Task: estimate the HSE result for an O vacancy with added S near the interface of orthorhombic Hf0.5Zr0.5O2(100) on amorphous SiO2 (0.7 Å into the orthorhombic Hf0.5Zr0.5O2 from interface 1) (remark: one site in one model; the defect moves or rebonds away from this site; includes a wider rearrangement of the stack; this method missed its lab check).
Answer: E(+6/+2) − Ev, orthorhombic Hf₀.₅Zr₀.₅O₂ 2.02 eV

Q: What does TASK give for an O vacancy near the interface of orthorhombic Hf0.5Zr0.5O2(100) on amorphous Al2O3 (4.2 Å into the amorphous Al2O3 from interface 1, at a site bonded to 3 Al) (remark: one site in one model; a metastable level in HSE06; the same calculation in HSE06 missed its lab check)?
A: The E(+1/0) − Ev, orthorhombic Hf₀.₅Zr₀.₅O₂ is 3.44 eV.